a Cu3Al (100)/PdCoO2 (01-12) stack was studied in r2SCAN+rVV10, where its work of separation equals 2.24 J/m², its shortest distance across equals 1.89 Å and its contact potential equals -0.10 eV. Within r2SCAN with HSE06 band edges, IrRe on amorphous HfO2 (remark: a learned potential made the glass; doubtful) is found to have a hole barrier of 3.327 eV. F-43m ZnS(110) on Pnma MoO3(100) was studied in r2SCAN+rVV10, where its work of separation equals 0.31 J/m², its shortest distance across equals 2.18 Å and its interface dipole equals -0.16 eV. Within r2SCAN, Sc3Si5(11-20)/Si(001) interface with interstitial Cl (1.12 × 10¹⁴ atoms per square centimeter) (remark: another sort of site lies lower; a lone dopant may differ; an idealized interface; this method failed its lab check) is found to have an electron barrier of 0.12 eV and a hole barrier of 0.65 eV. a Zr0.6Al0.4O1.8/1L WS2 gate stack was studied in dielectric-dependent PBE0 (remark: a learned potential made the glass; this method failed its lab check), where its calculated insulator gap equals 6.080 eV. a Pt2Si3 (10-10)/Pb2ZrTiO6 (110) [perovskite (100)] stack was studied in r2SCAN+rVV10 (remark: this method failed a lab check: work of separation), where its work of separation equals 1.27 J/m². Within r2SCAN+rVV10, a MgPd (100)/monoclinic HfZrO4 (001) [ferroelectric hafnia (100)] stack is found to have a shortest distance across of 2.01 Å and an interface dipole of -0.81 eV. a Zr0.6Nb0.4O2.2/4H-SiC gate stack was studied in r2SCAN with hybrid band edges (remark: a learned potential made the glass; this method failed a lab check: barrier for electrons), where its electron barrier equals -0.065 eV. KNdTe2 (10-11) on an Ag2ZnSiO4 (010) substrate was studied in r2SCAN+rVV10 with HSE06 band edges (remark: 4f levels left out), where its valence offset (film less substrate) equals 1.77 eV and its conduction offset (film less substrate) equals 1.18 eV. Within r2SCAN+rVV10, a Pt (111)/PbI2 (0001) [4H polytype] stack (remark: this method failed a lab check: work of separation) is found to have a work of separation of 0.58 J/m². Within r2SCAN+rVV10 with HSE06 band edges, the ZrC (100)–1L SnSe2 interface (remark: this method failed a lab check: a barrier's change between two contacts, against spectra) is found to have an electron barrier of 0.009 eV and a hole barrier of 1.426 eV. Pm-3m LaCd(110) on P63cm YInO3(11-20) was studied in r2SCAN+rVV10, where its shortest distance across equals 2.20 Å and its interface dipole equals 0.15 eV.